According to r2SCAN+rVV10, Nb3 S2 Te4 (C2/m) has a magnetic moment of 0.00 Bohr magnetons per atom.
At the r2SCAN with spin-orbit coupling level, Y2GeCl2 (R-3m) shows a signed inversion gap at the r2SCAN level (positive if normal, negative if inverted) of 0.79 eV.